First-principles data

wurtzite-stannite Ag2HgSnSe4, uniaxial strain ε = +2% along [001] by SOGGA → theoretical band gap 0.00 eV
4H-GeC (P63mc), uniaxial strain ε = -4.5% along [0001] by LMBJ → hole mass (harmonic mean over directions) 0.431 m_e
Zn5HgO6 (C2/m) by optB88-vdW (remark: doubtful: it includes the strain energy of another functional's geometry) → energy of formation -1.39 eV per atom
S5 Te1 Ti1 W2 (Cm), (001) biaxial strain, ε = +0.5% by HSE06+D3 → theoretical smallest direct gap 0.877 eV, energy relative to the unstrained cell 0.249 meV/atom, mean in-plane stress, positive in tension 0.571 GPa
YCd2Ga2 (I4/mmm) by r2SCAN → density 6.943 g/cm³, mean distance to the nearest neighbour 2.800 Å, lattice constant a 4.271 Å, lattice constant c 11.88 Å, mean distance from the Cd site to its 5 nearest neighbours 2.687 Å
SrHfO3 (Cmcm) by HSEsol → theoretical band gap 4.88 eV [experiment: SrHfO3 (cubic perovskite, Pm-3m): band gap 6.1 eV]
Hf3PdCoNiAl3 (P-6) by PET-OMat-S (machine-learned potential) → energy of formation -0.67 eV per atom
C12H10S2 (P21/c) by LDA (remark: doubtful: it includes the strain energy of another functional's geometry) → energy of formation 0.17 eV per atom
PbO2 (I41/amd) by r²SCAN+D3(BJ) (remark: doubtful: it includes the strain energy of another functional's geometry) → energy of formation -0.95 eV per atom [experiment: PbO2 (plattnerite, P42/mnm): formation enthalpy -277.4 kJ/mol, or -0.9584 eV/atom (298.15 K)]
Ge1 La2 Si1 Zn6 (Amm2) by HSE06 → density of states within about 0.2 eV of the Fermi level 0.193 states/eV per atom
TiAl3-type Pd3In (I4/mmm), +3.6% [100]/[001] shear strain by HSE06 → density of states within about 0.2 eV of the Fermi level 0.278 states/eV per atom, mean Fermi velocity 9.221 10⁵ m/s
CuSn4 (P3121) by r2SCAN → density of states within about 0.4 eV of the Fermi level 0.441 states/eV per atom, shear modulus (Hill average) 10.70 GPa, Young's modulus (Hill average) 30.01 GPa, elastic constant C11 66.90 GPa, elastic constant C12 48.61 GPa, elastic constant C13 39.00 GPa
Fe1 V2 (P-3m1) by PBEsol → volume 11.7 Å³ per atom
Cd3 Mg1 Se4 (R3m) by r2SCAN → volume 28.2 Å³ per atom
S4 Si1 Sr2 (P21/m) by PBEsol → mean electron mass 0.92 electron masses
Au1 Co5 Sn6 (P-3m1) by LDA (remark: doubtful) → volume 16.9 Å³ per atom
PbTaNbO6 (P-1), P-1 order with 67% unlike pairs by HSE06 → density 7.150 g/cm³, mean distance to the nearest neighbour 1.942 Å, lattice constant a 5.368 Å, lattice constant b 7.441 Å, lattice constant c 7.652 Å
Fe2NiPd (P4/nmm) by PET-OMat-S (machine-learned potential) (remark: without LO-TO splitting) → top optical phonon 277 cm⁻¹
H1 Na1 Sn1 (P21/m) by PBEsol → bulk modulus 21 GPa
CoPS3 (C2/m) by PET-OMat-S (machine-learned potential) (remark: doubtful: it includes the strain energy of another functional's geometry) → energy of formation -0.22 eV per atom
Ni2 Ti3 Zn1 (P4/mmm) by PET-OMat-S (machine-learned potential) → elastic constant C44 54.62 GPa, Poisson's ratio (Hill average) 0.374, longitudinal speed of sound in a polycrystal 5.420 km/s, transverse speed of sound in a polycrystal 2.430 km/s, elastic Debye temperature 336.7 K
Ca2 O8 Si3 (C2/m), (001) biaxial strain, ε = +0.5% by HSE06 → volume 10.4 Å³ per atom
Sc3IrRhGa (I4/mmm) by PET-MAD-S 1.6 (machine-learned potential) → energy of formation -0.96 eV per atom
SnHg4S5 (P3m1) by PBEsol → energy of formation -0.18 eV per atom
MgGa6Al (P4/mmm), at 2.5 GPa by HSEsol (remark: doubtful: the k-mesh, or the interpolation on it, may be too coarse) → density of states within about 0.2 eV of the Fermi level 0.303 states/eV per atom
Na5AuAs2 (R-3m) by MACE-MPA-0 (machine-learned potential) → shear modulus (Hill average) 9.95 GPa, Young's modulus (Hill average) 26.98 GPa, elastic constant C11 54.58 GPa, elastic constant C12 27.16 GPa, elastic constant C13 12.87 GPa, elastic constant C33 66.04 GPa
Ga1 Mn4 Nb4 Ni4 Tl3 (P-43m) by HISS (remark: not the ground state) → density of states within about 0.4 eV of the Fermi level 0.499 states/eV per atom, spin polarisation near the Fermi level -59.96 %, largest spin moment on one atom 4.274 μB
GeS2 (P21/c), on the lattice of SiS2 by HSE06+D3 → theoretical band gap 3.46 eV [experiment: unstrained GeS2 (amorphous): optical gap 3.2 eV (298 K, approximate)]
C2N2S2 (P212121) by HSE06+D3(BJ) → theoretical band gap 3.58 eV
stannite Cu2HgGeS4, uniaxial strain ε = -1% along [100] by PBEsol+SOC → energy relative to the unstrained cell 0.298 meV/atom, uniaxial stress, positive in tension -0.489 GPa
Al4 Fe1 Ge2 Sc2 (I4/mmm) by r2SCAN → lattice constant a 4.022 Å, lattice constant c 18.86 Å, density 4.343 g/cm³, mean distance to the nearest neighbour 2.559 Å
Ag1 Ca1 Sb1 (P-6m2) by PET-OMat-S (machine-learned potential) → energy of formation -0.65 eV per atom